Within RPBE-D3//r2SCAN+rVV10, AsH3 on the 2×1 Si(100) surface, each dimer half OH- and half H-terminated, with the OH ends all on one side of the row (coverage 0.85 per nm², intact) (remark: not checked against measurements) is found to have an E_ads (negative for stable adsorption) of -0.26 eV.
Within r2SCAN+rVV10, Ti(NMe2)4 adsorbed on a free monolayer of WSe2 (coverage 0.66 per nm², intact) (remark: not checked against measurements) is found to have an E_ads (negative for stable adsorption) of -0.68 eV.
Within HSE06-D3//r2SCAN+rVV10, HfBr4 adsorbed on amorphous SiO2 with 4.1 F per nm² (coverage 0.69 per nm², intact) (remark: not checked against measurements; one small patch, and a learned potential made the glass; the surface is metastable, as it has a lower form) is found to have an E_ads (negative for stable adsorption) of -0.79 eV.
Within ωB97M-V//r2SCAN+rVV10, Ta(OMe)5 adsorbed on hydroxylated α-Al2O3(0001), with 15.3 bridging OH per nm² (coverage 0.73 per nm², intact) (remark: not checked against measurements; counts from the monomer, though the vapour can be largely dimers) is found to have an E_ads (negative for stable adsorption) of -1.88 eV.
Within vdW-DF2, NH on p(2×2)-O/Ru(0001), 0.25 ML O in hcp hollows (coverage 0.99 per nm², intact) (remark: not checked against measurements) is found to have an E_ads (negative for stable adsorption) of -4.07 eV.
OH adsorbed on hydroxylated monoclinic HfO2(-111), with 2.3 terminal OH, 2.3 bridging OH and 2.3 H2O per nm² (coverage 0.76 per nm², intact) was studied in ωB97M-V//r2SCAN+rVV10 (remark: not checked against measurements), where its E_ads (negative for stable adsorption) equals -1.05 eV.
Within r2SCAN+rVV10, SiMe3(OH) adsorbed on bare TiN(100) (coverage 0.86 per nm², intact) (remark: this method missed its lab check) is found to have an E_ads (negative for stable adsorption) of -1.06 eV.
O3 adsorbed on a free monolayer of MoS2 (coverage 0.72 per nm², intact) was studied in rev-vdW-DF2//r2SCAN+rVV10 (remark: not checked against measurements; at best metastable, as a reacted form is lower in r2SCAN+rVV10), where its E_ads (negative for stable adsorption) equals -0.25 eV.
hexafluoroacetylacetone (enol) adsorbed on bare Si0.5Ge0.5(100), with buckled dimers (p(2×2)) (coverage 0.82 per nm², intact) was studied in HSE06-D3//r2SCAN+rVV10 (remark: the same calculation in r2SCAN+rVV10 missed its lab check; one random arrangement of the alloy), where its E_ads (negative for stable adsorption) equals -2.56 eV.
Within ωB97M-V//r2SCAN+rVV10, TaCl5 on the bare p(2×2)-reconstructed Ge(100) surface with buckled dimers (coverage 0.78 per nm², intact) (remark: the same calculation in r2SCAN+rVV10 missed its lab check) is found to have an E_ads (negative for stable adsorption) of -2.01 eV.
the NH3/β-Si3N4(0001) adsorption system, bare surface (coverage 0.67 per nm², intact) was studied in ωB97M-V//r2SCAN+rVV10 (remark: not checked against measurements; the surface is metastable, as it has a lower form), where its E_ads (negative for stable adsorption) equals -2.88 eV.
AlH3(N(CH3)3) adsorbed on Al/Ni-terminated NiAl(110) precovered with 8.5 CO per nm² (0.94 nm² cell) was studied in RPBE//rev-vdW-DF2 (remark: the same calculation in rev-vdW-DF2 missed its lab check on clean surfaces), where its adsorption energy (negative values indicate binding) equals 0.87 eV and its change in adsorption energy relative to the clean surface (positive = weaker binding) equals 1.92 eV.
Within r2SCAN+rVV10, AlCl3 adsorbed on OH/H2O-terminated GaN(0001), 3 OH and 1 H2O per 4 top Ga atoms (coverage 0.95 per nm², intact) (remark: not checked against measurements; the slab has an unscreened polarization field; counts from the monomer, though the vapour can be largely dimers; the surface is metastable, as it has a lower form; a bond of the surface opens) is found to have an E_ads (negative for stable adsorption) of -2.95 eV.
WF6 on the 0.5 ML threefold-O (2×1) precovered Mo(110) surface (coverage 0.89 per nm², intact) was studied in rev-vdW-DF2 (remark: not checked against measurements), where its E_ads (negative for stable adsorption) equals -0.42 eV.
ZrCl4 on clean amorphous InGaZnO4 (coverage 0.86 per nm², intact) was studied in r2SCAN+rVV10 (remark: not checked against measurements; one small patch, and a learned potential made the glass), where its E_ads (negative for stable adsorption) equals -3.76 eV.
CH4/θ-CuAl2(001) (Al termination, CH3 precoverage 4.1 nm⁻²) (1.46 nm² cell) was studied in rev-vdW-DF2 (remark: this method missed its lab check on clean surfaces; the surface itself rearranges), where its adsorption energy (negative values indicate binding) equals -0.21 eV and its change in adsorption energy relative to the clean surface (positive = weaker binding) equals -0.08 eV.
SiI3OC(CH3)(CHC(CH3)(O)) on the Ni/Si-terminated NiSi(111) surface was studied in r2SCAN+rVV10//rev-vdW-DF2 (remark: the same calculation in rev-vdW-DF2 missed its lab check; a lower, chelated state may have been missed), where its adsorption energy (negative values indicate binding) equals -2.71 eV and its E_f vs. CH4(g), H2O(g), SiH4(g), HI(g) and H2(g) equals 0.78 eV.
Cu(111) with adsorbed N2H4 was studied in RPBE//rev-vdW-DF2 (remark: the same calculation in rev-vdW-DF2 missed its lab check), where its adsorption energy (negative values indicate binding) equals -0.20 eV and its formation energy referenced to gas-phase NH3 and H2 equals 1.81 eV.
XeF2 over fluorinated β-Ga2O3(010) bearing F at 2.9 nm⁻² in terminal and 8.7 nm⁻² in bridging sites (coverage 0.73 per nm², intact) was studied in HSE06-D3//r2SCAN+rVV10 (remark: not checked against measurements; the surface is metastable, as it has a lower form), where its E_ads (negative for stable adsorption) equals -1.15 eV.
CH3CH2CH3 adsorbed on Al-terminated γ-TiAl(110) was studied in RPBE//rev-vdW-DF2 (remark: the same calculation in rev-vdW-DF2 missed its lab check), where its adsorption energy (negative values indicate binding) equals 0.10 eV and its formation energy referenced to gas-phase CH4 and H2 equals 1.71 eV.
atomic Br adsorbed on bare RuAl(110) (coverage 1.00 per nm²) was studied in rev-vdW-DF2 (remark: the same calculation in r2SCAN+rVV10 missed its lab check), where its E_ads (negative for stable adsorption) equals -3.41 eV and its adsorption energy with respect to 1/2 Br2(g) equals -2.17 eV.
PF3* on Co/Si-terminated CoSi(100) was studied in RPBE//rev-vdW-DF2 (remark: the same calculation in rev-vdW-DF2 missed its lab check), where its adsorption energy (negative values indicate binding) equals -1.29 eV and its energy of formation from HF(g), PH3(g) and H2(g) equals -2.31 eV.
Within RPBE//rev-vdW-DF2, TiCl3 on Si-terminated C54 TiSi2(111) with 13.2 preadsorbed Si atoms per nm² (1.36 nm² cell) (remark: the same calculation in rev-vdW-DF2 missed its lab check on clean surfaces; the search may have missed a lower arrangement of the layer) is found to have an adsorption energy (negative values indicate binding) of -1.14 eV and a change in adsorption energy relative to the clean surface (positive = weaker binding) of -0.25 eV.
Within RPBE//rev-vdW-DF2, NH3 adsorbed on Ir(111) precovered with 7.8 O per nm² (1.03 nm² cell) (remark: the same calculation in rev-vdW-DF2 missed its lab check on clean surfaces) is found to have an adsorption energy (negative values indicate binding) of -0.59 eV and a change in adsorption energy relative to the clean surface (positive = weaker binding) of 0.15 eV.